{"formula": "ZnTlGaO₄", "sg": "R3m", "case": "at a pressure of 4.5 GPa", "xc": "SCAN", "directional harmonic mean hole mass ⟨1/mh*⟩⁻¹ [m0]": 0.894}